Within DFT-PBEsol, rhombohedral SnBi2NiO6 in R3 is found to have a density of 8.857 g/cm³, a mean distance to the nearest neighbour of 2.104 Å, a lattice constant a of 5.673 Å, a lattice constant c of 13.95 Å and a mean distance from the Ni site to its 6 nearest neighbours of 2.072 Å.